Calculations on a (100) slab of ordered Ga0.4Al0.6P [C2] (d_slab = 12.9 Å) with r2SCAN yield an ionization potential of 5.31 eV.

Calculations on the neutral aluminum self-interstitial in Al3NiPt2 [R3m] (supercell size: 24 atoms, reference: pure elements) with OFR2 (remark: doubtful: it includes the strain energy of another functional's geometry) yield a defect formation energy of -2.55 eV.

Calculations on double perovskite Ba2O6ScTa with PBEsol yield a bulk modulus of 163 GPa.

Calculations on a (100) slab of HfPd2Pt [I4/mmm] (d_slab = 4.0 Å) with HSE12s yield a density of states within about 0.2 eV of the Fermi level of 0.284 states/eV per atom.

With HSE06, we obtain for a (11-20) slab of Au2Ga2SnSr [P-3m1] (d_slab = 6.8 Å) a theoretical band gap of 0.00 eV.

With r2SCAN+SOC, we obtain for ordered Ba0.5Ca0.5Mg0.5Zn0.5 [F-43m] a density of states within about 0.4 eV of the Fermi level of 0.818 states/eV per atom.

Calculations on Cu4MnZr [F-43m] with r2SCAN yield a bulk modulus of 139 GPa.

Calculations on BIr [P-6m2] with PBEsol yield a volume of 10.6 Å³ per atom.

With HISS, we obtain for a thin film exposing the (110) face of TeZr (ca. 10 Å thick, outermost tellurium exchanged for selenium) a theoretical band gap of 0.00 eV.

With r2SCAN, we obtain for gamma-CMo a bulk modulus of 364 GPa.

With PBEsol, we obtain for Ir4MgSn3Sr2 [P-4m2] an energy of formation of -0.44 eV per atom.

Calculations on the (001) surface of TiGe [Cmcm] (16.5 Å film) with HSE06 yield a theoretical band gap of 0.00 eV.

Calculations on a neutral gallium-on-antimony antisite (site 5 of 5) in Al5As2Ga2Sb5 [R3m] (supercell size: 42 atoms, reference: pure elements) with r2SCAN+D4 (remark: doubtful: it includes the strain energy of another functional's geometry) yield a defect formation energy of 1.71 eV.

Calculations on Nb substituting for Al (site 3 of 3) in WAl5 [P6322] (1 in 30) with HSE06 (remark: doubtful: it includes the strain energy of another functional's geometry) yield a substitution energy of 0.45 eV.

With HSE12s, we obtain for a neutral selenium-on-rhodium antisite in LaRh6Se8 [R-3] (simulation box of 30 atoms) a density of states within about 0.4 eV of the Fermi level of 0.220 states/eV per atom.

Calculations on phosphorus at the oxygen position (3-fold site) in MgNi4O8 [R-3m] (1-in-16 replacement) with optPBE-vdW (remark: not the ground state; doubtful: it includes the strain energy of another functional's geometry) yield a substitution energy of 2.16 eV.